Simulation summary

rev-vdW-DF2 run on Mg/GaN(10-10) (single adatom, bare surface) (remark: the same calculation in r2SCAN+rVV10 missed its lab check on metal adatoms; the adatom is metastable, as it's lower once it enters or rearranges the surface) finished: adsorption energy from the free atom (negative if bound) = -1.622 eV
DFT-r2SCAN run on hexagonal aluminium nitride (AlN) in P63mc, substitutional S on the N site at a mixed-type threading dislocation with b = a + c, 1/3⟨11-23⟩(1-100) slip system, dislocation line along [0001], lowest-energy core configuration found, 1 defect per 10.0 Å of dislocation length (remark: this method missed its lab check in Si; the core shifts or is rebuilt, so it depends on the defects' spacing; may not be converged with the cell's size) finished: binding energy to the dislocation (positive if they attract, Fermi level at mid-gap, charge 0 at the core and +1 in the bulk) = 2.60 eV, binding energy to the dislocation (positive if they attract, charge +1) = 2.19 eV
HSE06-D3(BJ)//r2SCAN+rVV10 run on ZrF4 in its bulk form in C2/c, etch reaction ZrF4(s) + 2 Htfac(g) → ZrF2(tfac)2(g) + 2 HF(g) (tfac = trifluoroacetylacetonate) (remark: only r2SCAN+rVV10 has a lab check's verdict) finished: overall reaction energy per atom removed = 1.92 eV
HSE06 on r2SCAN geometries run on amorphous In-Zn mixed oxide with a molar In-to-Zn ratio of 2:1, O atom (bonded to 4 In at 2.15 to 2.51 Å), non-defective cell, melt-quench realization 6 (remark: such values missed their lab check; a learned potential made the glass) finished: quadrupole coupling C_Q of ¹⁷O = 2.60 MHz
r2SCAN+rVV10 run on clean monoclinic ZrO2(-111), reaction N2H4 → NHNH2* + H* (dissociative adsorption), 1.33 nm² supercell finished: length of the new H-O bond in the product = 0.98 Å, length of the new N-Zr bond in the product = 2.09 Å
r2SCAN ΔSCF on r2SCAN+rVV10 geometries run on fluorinated wurtzite ZnO(10-10), with 11.9 F per nm², C atom (bonded to O and 2 C; one of 2 alike) of intact adsorbed acetylacetone (enol), coverage 0.75 per nm² (remark: its lab check passed, but had no case like this; the surface is metastable, as it has a lower form; at best metastable, as a reacted form is lower; a bond of the surface opens; less sure, as electrons probably drifted into a level that the hole pulls down) finished: core-level C 1s binding energy (from the vacuum level of the adsorbate-free surface, calibrated to one measured line) = 293.86 eV
RPBE//r2SCAN+rVV10 run on low-cristobalite SiO2(101) with 4.9 NH2 per square nanometre, etch step (*O)2SiF2 + HCl(g) → (*O)SiClF2 + *OH (HCl breaking the Si-O back bond; once the site has reacted with 1 HF), 1.63 nm² surface cell (remark: not checked against measurements; the surface is metastable, as it has a lower form) finished: reaction energy (from the separated reactants to the product) = 1.13 eV, reaction energy (from the separated reactants to the product, at the best site found) = 0.30 eV
HSE06-D3(BJ)//r2SCAN+rVV10 run on InAs(110) surface, no adsorbates or surface termination groups, reaction N2H4 → NHNH2* + H* (dissociative adsorption), 1.57 nm² surface cell (remark: r2SCAN+rVV10 missed its lab check on barriers) finished: activation barrier (from the adsorbed state) = 2.11 eV, transition-state energy (relative to the separated reactants) = 0.86 eV, reverse barrier = 0.20 eV
RPBE on rescaled r2SCAN geometries run on W2N in I41/amd, free-standing 0.78 nm diameter [110] nanowire, 24 atoms per repeat, as W16N8, 300 K, current along the wire (remark: not checked against measurements; partly reconstructed from the ideal cut; functionals differ widely on its moments; its moments gain little, and may vanish with more k-points) finished: ballistic conductance (Fermi level shifted by -0.2 eV) = 1.87 G₀, ballistic conductance (Fermi level shifted by -0.1 eV) = 1.89 G₀, ballistic conductance (Fermi level shifted by +0.1 eV) = 1.61 G₀, ballistic conductance (Fermi level shifted by +0.2 eV) = 1.82 G₀
LAK with a full core hole on r2SCAN geometries run on amorphous Ga-Zn mixed oxide with a molar Ga-to-Zn ratio of 1:1, O atom (neighbours Ga at 1.92 Å (which has 4 O), Ga at 1.95 Å (4 O), Ga at 1.98 Å (4 O), Zn at 2.22 Å (4 O)), undefected host, quenched structure no. 5, broadening width 1 eV, energies corrected to reproduce the experimental peak in ZnO (remark: such values missed their lab check; a learned potential made the glass) finished: onset of the O K-edge absorption (where the cross-section reaches 0.25 Mb) = 533.32 eV, centroid of the O K-edge absorption (over 528 to 548 eV) = 538.38 eV, peak energy of the O K-edge absorption (the only peak) = 534.9 eV
rev-vdW-DF2 run on Co adatom on freestanding monolayer 1T-HfS2 (remark: its spin or shape changed in this method; such values missed their lab check) finished: transition level above valence band (+2/+1) = -0.49 eV, transition level below conduction band (+2/+1) = 1.72 eV, transition level relative to the vacuum level (+2/+1) = -7.01 eV
transition-state theory on r2SCAN+rVV10 run on Pt adatom at a close-packed step edge on Pt(100) (remark: this method missed its lab check on barriers; the program warned about an electronic state; the prefactor is assumed, and may be tenfold off) finished: rate per path of descending the step by exchange (25 °C) = 0.00023 s⁻¹, rate per path of descending the step by exchange (100 °C) = 0.37 s⁻¹, rate per path of descending the step by exchange (250 °C) = 1700 s⁻¹, rate per path of descending the step by exchange (400 °C) = 180000 s⁻¹
r2SCAN with HSE06 band edges run on ordered Hf0.5Zr0.5O2 in Cmmm, silver interstitial (Ag_i), chemical potentials referenced to the elemental phases (remark: a lower state may be missing; not checked against measurements) finished: formation energy with Fermi level in mid gap = 3.60 eV, most stable charge with Fermi level in mid gap = 1 e
DFT-r2SCAN run on amorphous Ga-Zn mixed oxide with a molar Ga-to-Zn ratio of 1:5, O atom (bonded to 1 Ga and 3 Zn; 3.08 Å from the defect) at an O vacancy holding one H (charge +1; as H on metal; the missing O was bonded to 4 Zn; nearest metals Zn at 1.9 Å, Zn at 2.0 Å, Zn at 2.0 Å, Zn at 2.4 Å and Zn at 3.1 Å) (remark: not checked against measurements; a learned potential made the glass; without the cell's charged background, about 0.2 eV higher per unit of positive charge; with the core hole its sign may differ) finished: initial-state O 1s binding-energy shift (relative to its element's mean in the defect-free film) = 0.22 eV, initial-state O 1s binding-energy shift (relative to the same atom without the defect) = -0.01 eV
r2SCAN ΔSCF on r2SCAN+rVV10 geometries run on bare β-Si3N4 (0001) surface, C atom (bonded to 3 H and C; one of 4 alike) of intact adsorbed Hf(NEtMe)4, coverage = 0.67/nm2 (remark: its lab check passed, but had no case like this; the surface is metastable, as it has a lower form; partly dissociated, with a bond stretched by over 18%) finished: core-level C 1s binding energy (from the vacuum level of the adsorbate-free surface, calibrated to one measured line) = 290.44 eV
PBEsol on HSE06 geometries run on α-Al2O3 in R-3c, N on O's site next to Zr on Al's site, charge -1, spin 1/2, about C1 symmetry, nucleus: Al with 6 O at 1.80 to 2.02 Å, 3.21 Å from the atom with the most spin (remark: the isotropic part lacks core polarization) finished: isotropic ²⁷Al hyperfine coupling a = 7.36 MHz, axial ²⁷Al hyperfine coupling b (A∥ = a + 2b) = -0.81 MHz
DFT-HSE06 run on baddeleyite-type hafnium(IV) oxide, tantalum–tin defect pair (Ta_Hf–Sn_Hf), total spin moment of 0 μB in the +1 charge state and 1 μB in the 0 charge state, with a metastable structure in the 0 charge state (remark: one charge is never the lowest (negative U); such barriers missed their lab check, and real ones can be far lower) finished: Marcus capture barrier (electron capture at charge +1) = 0.02 eV
DFT-r2SCAN run on tetragonal tungsten silicide (WSi2) in I4/mmm, Cd_i diffusion finished: magnetic moment of Cd (at the transition state) = 0 μB, relaxation volume (at the transition state) = 29.5 Å³, shortest Cd-Si distance (at the transition state) = 2.28 Å, shortest Cd-W distance (at the transition state) = 2.59 Å
RPBE run on Ru at the Mo(110)/TaN(0001) coincidence interface with Ta-terminated WC-type TaN, Γ = 1/1.05 atoms/nm², 15:14 interface supercell, twisted by 0.4°, TaN lattice strained 1.4% and -0.7% (remark: the same calculation in r2SCAN missed its lab check; an idealized interface, with no sites tried inside the TaN) finished: Rice-Wang change in the work of separation per solute atom (negative if embrittling) (solute on the TaN fracture surface) = -0.51 eV
LAK on r2SCAN geometries run on amorphous In-Ga mixed oxide with a molar In-to-Ga ratio of 2:1, Ga atom (bonded to 5 O; to 4 O without the defect; 3.77 Å from the defect) at interstitial H (charge -1; as H on metal; nearest metals Ga at 1.5 Å, In at 2.5 Å, Ga at 2.6 Å, Ga at 3.1 Å and In at 3.4 Å) (remark: such values missed their lab check; a learned potential made the glass; usually not the lowest form at this charge; includes a lasting rearrangement of the glass) finished: quadrupole coupling C_Q of ⁷¹Ga = 18.8 MHz
PBEsol ΔSCF on r2SCAN+rVV10 geometries run on hydroxylated anatase TiO2 (001) facet with 4.7 singly coordinated OH groups per nm², C atom (bonded to 2 H, N and C; one of 3 alike) of intact adsorbed NEt3, coverage = 0.78/nm2 (remark: not checked against measurements; the real surface's full reconstruction is left out; at best metastable, as a reacted form is lower) finished: core-level C 1s binding-energy shift (relative to C bonded to 2 H, N and C in gaseous NEt3) = -0.32 eV
PW6B95-D3(BJ)//ωB97X-D3(BJ) run on reactant complex of the gas-phase ligand exchange TaH3Cp2 + AlH3 → TaH4Cp + AlH2Cp, singlet state (remark: not checked against measurements) finished: enthalpy at 298 K relative to the separated reactants = -98.9 kJ/mol
PBE0-D3(BJ) on r2SCAN+rVV10 geometries run on Y2Si2O7 glass, one H2 molecule, site of lowest insertion energy in one supercell, nearest atom of the unperturbed glass 2.44 Å from its center, tightest contact H–O 2.24 Å (remark: not checked against measurements; a learned potential made the glass) finished: solution energy (from the free gas, negative if bound) = -0.14 eV
optB86b-vdW run on 6L MoS2 with AbA/CaC/BcB/CaC/AbA/BcB stacking, stacking sequence read from the bottom up, capital letters denote anions (remark: not checked against measurements) finished: valence band maximum relative to the vacuum above = -5.587 eV, conduction band minimum relative to the vacuum above = -4.653 eV
RPBE run on S_Ir at the Σ3 (112)[1-10] STGB in CsCl-type IrAl, area per solute atom of 0.88 nm² (remark: not checked against measurements) finished: segregation energy from a substitutional site in bulk IrAl (negative if bound) (most stable site) = -0.97 eV
RPBE//rev-vdW-DF2 run on reaction Ru(chd)(CO)3* → Ru(chd)(CO)2* + CO* on Ru(10-15) precovered with 11.8 H per nm², 1.69 nm² cell, chd: 1,3-cyclohexadiene (remark: no saddle, as the path falls straight to the products) finished: energy of the proposed path's top relative to the gas-phase reactant = 0.66 eV
DFT-r2SCAN run on amorphous 2:1:1 indium-gallium-zinc oxide, O atom (bonded to 3 In and 1 Ga; 3.12 Å from the defect) at two interstitial H from a split H2 (charge 0; as one H on metal and a hydroxyl; the metals nearest to either H are In at 1.7 Å, Zn at 2.5 Å, Ga at 2.6 Å, In at 2.6 Å and Ga at 3.0 Å) (remark: such values missed their lab check; a learned potential made the glass; the structure isn't a minimum in HSE06) finished: quadrupole coupling C_Q of ¹⁷O = 2.98 MHz, field-gradient asymmetry η = 0.47
r2SCAN+rVV10 run on H-covered Ge(001)-2×1, reaction Si3H8(g) + H* → Si2H5* + SiH4(g) (exchange with a surface group; the molecule's Si atom gives one of its own H atoms to the leaving group, and takes the surface's) at a surface Sn atom next to Ge, 2.56 nm² cell finished: Si-Sn distance at the transition state (a bond that the reaction forms) = 3.37 Å, Si-H distance at the transition state (a bond that the reaction forms, shorter of two) = 1.62 Å, Si-H distance at the transition state (a bond that the reaction forms, longer of two) = 2.39 Å, Si-Si distance at the transition state (a bond that the reaction breaks) = 2.79 Å, Si-H distance at the transition state (a bond that the reaction breaks) = 1.66 Å, Sn-H distance at the transition state (a bond that the reaction breaks) = 1.75 Å
PBEsol ΔSCF on r2SCAN+rVV10 geometries run on Ti(0001) (clean surface), surface Ti atom (bonded to 10 Ti, and to Si of the adsorbate; 0.3 Å below the adsorbate-free surface's top heavy atom) beside the adsorbed product of the step SiH4 → SiH3* + H*, coverage = 0.84/nm2 (remark: its lab check passed, but had no case like this; the product may have lower forms) finished: core-level Ti 2p3/2 binding energy (from the Fermi level, calibrated to one measured line) = 453.38 eV, core-level Ti 2p3/2 binding-energy shift (relative to the substrate's own line) = -0.36 eV
r2SCAN ΔSCF run on amorphous In-Ga mixed oxide with a molar In-to-Ga ratio of 1:1, O atom (neighbours Ga at 1.87 Å (which has 5 O), In at 2.13 Å (6 O), In at 2.20 Å (6 O), In at 2.31 Å (6 O)), non-defective cell, melt-quench realization 7 (remark: not checked against measurements; a learned potential made the glass) finished: core-level O 1s binding-energy shift (relative to its element's mean in the defect-free film) = -0.11 eV
RPBE//r2SCAN+rVV10 run on bare GaP(110), etch step (*Cl)(*PCl)GaCl2 → the surface without it + GaCl3(g) (GaCl3 leaving; once the site has reacted with 3 Cl2), 1.25 nm² cell (remark: not checked against measurements; no saddle was found) finished: activation barrier = -0.10 eV, overall barrier (largest rise from any state to a later one, desorption included) = 0.00 eV
PBE0-D3(BJ)//ωB97X-D3(BJ) run on gas-phase ligand exchange between SiF(CH3)3 and Al(CH3)3 to form Si(CH3)4 and Al(CH3)2F (remark: not checked against measurements) finished: activation enthalpy at 298 K (from separated reactants, singlet path) = 64.1 kJ/mol